Within r2SCAN, orthorhombic GdRuO4 (Pca2_1) is found to have a largest altermagnetic splitting of 0.12 eV, a mean altermagnetic splitting of 0.020 eV and a lead of the best altermagnetic order over the best other of 2.9 meV per magnetic atom. hexagonal Cs12C2Te5 (P-62m) was studied in r2SCAN, where its formation energy equals -0.92 eV/atom. Within PET-MAD, harmonic, on a structure that the potential relaxed and DFT didn't, orthorhombic BaAu3GaS4 (P2_12_12_1) is found to have a lowest optical phonon at Γ (negative if imaginary) by a learned potential of 15 cm⁻¹, a highest phonon at Γ without the LO shift by a learned potential of 384 cm⁻¹, a lowest phonon among the waves that double the cell (negative if imaginary) by a learned potential of 10 cm⁻¹, a most imaginary phonon (negative, or 0 if there is none) by a learned potential of 0 cm⁻¹, a top of the phonon spectrum by a learned potential of 384 cm⁻¹ and a mean phonon frequency by a learned potential of 172 cm⁻¹. Within the RPA on formation and cohesion (on r2SCAN's orbitals), monoclinic SrScZrAs3 (P2_1/m) (remark: from hcp Zr and grey As) is found to have a formation energy by the RPA of -1.31 eV per atom. Within r2SCAN, monoclinic SrLaCrRuO6 (P2_1) is found to have a calculated band gap of 0.50 eV. Within r2SCAN, hexagonal Ca3Ni5 (P6_3/mmc) is found to have a density of 5.12 g/cm³, an energy above competing phases of 52 meV/atom, a cohesive energy of 3.76 eV/atom and a states at Fermi level of 0.61 per eV per atom. Within r2SCAN+U, triclinic Cu5MnO4 (P-1) is found to have a density of 5.94 g/cm³ and an energy above competing phases of 56 meV/atom. MnCoP2 (Pmc21) was studied in r2SCAN, where its bulk modulus equals 164 GPa. Within r2SCAN, Ta4Si3 (Pnma) is found to have a volume of 15.6 Å³/atom. Within r2SCAN, ZnAl2SiN4 (Imma) is found to have a net magnetic moment of 0.00 μB/atom. orthorhombic Cr3Rh5 (Amm2) was studied in r2SCAN, where its volume equals 13.5 Å³/atom. Within r2SCAN, BaFe2Se4 (I422) is found to have a calculated band gap of 1.14 eV.